DFT results

We ran MACE-MPA-0 (machine-learned potential) on HgZn2MgSSe3 in Pm, No. 6 and found that its enthalpy of formation is -0.7 eV per atom.

We ran MS-B86bl on the neutral O interstitial in YLiS2 in I41/amd, No. 141 (32-atom simulation cell, with respect to the elemental phases) (remark: doubtful: it includes the strain energy of another functional's geometry) and found that its energy of formation is -0.8 eV.

We ran HSE on P incorporated on the In sublattice in silver indium selenide in R-3m, No. 166 (substituted fraction x = 1/7) and found that its mean density of states in a window of roughly ±0.4 eV centred on EF is 0.035 states/eV per atom.

We ran r²SCAN on the (10-10) face of SnIrLu in P-62m, No. 189 (19.3 Å thick) and found that its average nearest-neighbor distance is 2.775 Å, its separation of the film's two opposite outermost atomic planes is 17.74 Å and its smallest interatomic separation is 2.677 Å.